DFT results

Task: estimate the r2SCAN result for orthorhombic Ag$_4$Ga (Fdd2, No. 43).
Answer: ħω_p (intraband, unscreened) 6.25 eV, lowest principal unscreened plasma frequency 5.84 eV, quasi-static Q$_{LSPR}$ (−ε$_1$/ε$_2$) at 633 nm 1.1, solar absorptance α$_s$ (opaque) 22 %, visible light transmittance of a 10 nm film 27 % and width of the photon-energy range with hyperbolic dispersion 0.00 eV

Q: What does r2SCAN give for rhombohedral BaNiCuGe (R3m, No. 160)?
A: The main component V$_{zz}$ of the EFG tensor at Ge is 0.82 ×10²¹ V/m², the asymmetry parameter η of the Ge EFG tensor is 0.00, the absolute value of the nuclear quadrupole coupling constant of germanium is 3.88 MHz and the highest Ge NQR frequency is 0.647 MHz.

Q: What does r2SCAN give for tetragonal Ta$_3$Fe (P4/mmm, No. 123)?
A: The maximum integrated spin magnetization within an atomic sphere is 1.72 μ_B.

Q: What does r2SCAN give for monoclinic K$_3$Sc$_2$RhO$_6$ (C2/m, No. 12)?
A: The hole effective mass along b is 5.1 m₀, the m* of holes at 7° from the a-axis is 5.1 m₀ and the hole effective mass at 7° from the c* axis is 12 m₀.

Task: estimate the r2SCAN result for cubic V$_6$AlP (Pm-3, No. 200).
Answer: J$_s$ 0.14 T and Fermi-level spin polarization -38 %

Task: estimate the r2SCAN+rVV10 shifted to the HSE06 gap result for monoclinic C$_6$H$_5$ClN$_2$O (P2$_1$/c, No. 14).
Answer: direct absorption edge (α = 1 μm⁻¹) 5.00 eV, theoretical absorption onset relative to the band gap 0.15 eV, direct absorption edge (α = 10 μm⁻¹) 5.08 eV, linear absorption coefficient (direct transitions, 589 nm) 0.00 per μm and ideal solar cell efficiency for a 0.5 μm thick absorber with direct absorption only 0.0 %

Task: estimate the r2SCAN+rVV10 result for monoclinic CsBiSnSe$_4$ (P2$_1$/m, No. 11).
Answer: absolute value of the nuclear quadrupole coupling constant of bismuth 160 MHz, highest Bi NQR frequency 25.0 MHz, main component V$_{zz}$ of the EFG tensor at Sn -6.12 ×10²¹ V/m² and asymmetry parameter η of the Sn EFG tensor 0.86

Task: estimate the r2SCAN result for cubic MgZrNiCu (F-43m, No. 216).
Answer: ε′(633 nm) 2.4 and imaginary part of the dielectric constant at a wavelength of 633 nm 16

Task: estimate the r2SCAN result for monoclinic SrTeF$_6$ (C2/m, No. 12).
Answer: theoretical E$_g$ (direct) 4.11 eV and bandgap calculated with spin–orbit coupling (SOC) 3.80 eV

Q: What does HSE06 give for rhombohedral Sr$_4$Th$_3$ZrN$_8$ (R-3m, No. 166)?
A: The bandgap calculated with spin–orbit coupling (SOC) is 1.11 eV.

Task: estimate the HSE06 result for tetragonal calcium titanium trioxide.
Answer: theoretical E$_g$ (direct) 3.86 eV and bandgap calculated with spin–orbit coupling (SOC) 3.83 eV
In experiments on CaTiO3 (Pnma), the band gap is 3.5 eV (powder). In experiments on CaTiO3 (orthorhombic perovskite, Pnma), the smallest direct gap is 3.5 eV (Gamma-Gamma, approximate).

Task: estimate the r2SCAN result for monoclinic YAu$_{11}$Ga (C2/m, No. 12).
Answer: average partial charge on yttrium by Bader partitioning 1.96 e, average partial charge on gold by Bader partitioning -0.25 e and average partial charge on gallium by Bader partitioning 0.78 e

Q: What does r2SCAN+rVV10 give for monoclinic Cd(NH$_3$)$_2$I$_2$ (C2/m, No. 12)?
A: The main component V$_{zz}$ of the EFG tensor at Cd is -17.3 ×10²¹ V/m², the asymmetry parameter η of the Cd EFG tensor is 0.02, the main component V$_{zz}$ of the EFG tensor at N is -5.10 ×10²¹ V/m², the asymmetry parameter η of the N EFG tensor is 0.03, the absolute value of the nuclear quadrupole coupling constant of nitrogen is 2.52 MHz and the highest N NQR frequency is 1.91 MHz.

Q: What does r2SCAN give for monoclinic Fe$_2$SeS$_3$ (Pm, No. 6)?
A: The K$_0$ is 146 GPa.

Q: What does r2SCAN give for MgFeRuP2 (I-4m2)?
A: The ε″ (interband, 3 eV) is 11 and the ε″ (interband, 5 eV) is 11.

Q: What does r2SCAN give for hexagonal MnFe$_6$Ga (P-6m2, No. 187)?
A: The ε′(633 nm) is 4.5 and the imaginary part of the dielectric constant at a wavelength of 633 nm is 33.

Q: What does r2SCAN give for triclinic Mg$_4$In$_7$Ga (P-1, No. 2)?
A: The D(E$_F$) is 0.37 per eV per atom.

Task: estimate the r2SCAN result for tetragonal Sr$_2$ScPd$_4$Sb$_3$ (P-4m2, No. 115).
Answer: interband ε$_2$ averaged over 800–2500 nm 23

Task: estimate the r2SCAN result for tetragonal SrPd$_{12}$ (I4/mmm, No. 139).
Answer: optical absorption per unit volume of a small spherical particle in water between 400 and 700 nm 17 μm²/μm³ and optical absorption per unit volume of a small spherical particle in water between 700 and 1350 nm 4.5 μm²/μm³

Q: What does r2SCAN give for cryolite-type sodium hexafluorogallate?
A: The electron effective mass m$_n$* (density of states) is 0.57 m₀, the conduction-band effective DOS at 300 K is 1.1e+19 cm^-3, the energy separation to the next conduction band is 2.03 eV, the hole effective mass m$_h$* is 37 m₀, the valence band DOS mass is 30 m₀ and the valence-band effective DOS at 300 K is 4.1e+21 cm^-3.

Task: estimate the r2SCAN result for BaAgGa (C2/m).
Answer: 5d-projected local density of states at the Fermi level per eV per barium atom 0.47, 4d-projected local density of states at the Fermi level per eV per silver atom 0.039, 4s-projected local density of states at the Fermi level per eV per gallium atom 0.033 and 4p-projected local density of states at the Fermi level per eV per gallium atom 0.51

Q: What does r2SCAN+rVV10 give for tetragonal Cs$_2$RbPb$_2$Cl$_7$ (I4/mmm, No. 139)?
A: The main component V$_{zz}$ of the EFG tensor at Cs is -4.43 ×10²¹ V/m², the asymmetry parameter η of the Cs EFG tensor is 0.00, the absolute value of the nuclear quadrupole coupling constant of cesium is 0.367 MHz, the highest Cs NQR frequency is 0.079 MHz, the main component V$_{zz}$ of the EFG tensor at Rb is 0.69 ×10²¹ V/m² and the asymmetry parameter η of the Rb EFG tensor is 0.00.

Task: estimate the HSE06 result for orthorhombic Mn$_2$Si$_2$O$_7$ (Cmcm, No. 63).
Answer: maximum absolute site-projected moment within Mn spheres 3.33 μ_B

Q: What does r2SCAN+rVV10 give for triclinic C$_{11}$H$_{16}$N$_3$O$_8$P (P-1, No. 2)?
A: The per-atom electron population of the occupied O(2p) states is 4.5, the band center ε_2p − E$_{VBM}$ of occupied O states is -3.39 eV, the per-atom electron population of the occupied N(2p) states is 1.9 and the band center ε_2p − E$_{VBM}$ of occupied N states is -7.80 eV.